compound & system & functional & remark & result \\
\hline
amorphous-phase GeS2 & reaction Ge-S + HF → Ge-F + H-S of one molecule with one Ge-S bond, at one 2.27 Å bond picked as typical, with the attacked Ge bonded to 4 S, and the leaving S to 2 Ge at an angle of 82° to the bond, in the product & r²SCAN+rVV10 & a learned potential made the glass & Bader charge of the attacked Ge 1.66 e; Bader charge of the leaving S -0.34 e; Bader charge of the molecule's F -0.75 e; Bader charge of the transferred H 0.03 e \\
amorphous-phase GeO2 & reaction Ge-O + HF → Ge-F + H-O of one molecule with one Ge-O bond, at one 1.76 Å bond picked as typical, with the attacked Ge bonded to O at 1.75, O at 1.76, O at 1.77 and O at 1.77 Å, and the leaving O to 2 Ge at an angle of 126° to the bond, at the transition state & r²SCAN+rVV10 & a learned potential made the glass; the attacked bond doesn't fully break & Bader charge of the attacked Ge 2.51 e; Bader charge of the leaving O -1.25 e; Bader charge of the molecule's F -0.74 e; Bader charge of the transferred H 0.67 e \\